ThPdSi (P6₃mc, no. 186) by PBEsol -> E_form -0.96 eV per atom
Ba₈CrNb₇O₂₈ (Cm, no. 8) by r2SCAN -> E_form -3.00 eV per atom
SrCuO₂ (Cmcm, no. 63) by r2SCAN+U -> E_form -1.99 eV per atom
chalcopyrite lithium indium diselenide by r2SCAN -> E_form -1.05 eV per atom
ZnC₂S₂O₆F₆ (zinc triflate) (R3̄, no. 148) by r2SCAN+rVV10 -> E_form -1.60 eV per atom
Ti₁₆Fe₁₅Ge (Fm3̄m, no. 225) by r2SCAN -> E_form -0.24 eV per atom
La₂NiIrO₆ (P2₁/c, no. 14) by r2SCAN+U -> E_form -2.49 eV per atom
Ni₃Cu₂Al (P4mm, no. 99) by r2SCAN -> E_form -0.25 eV per atom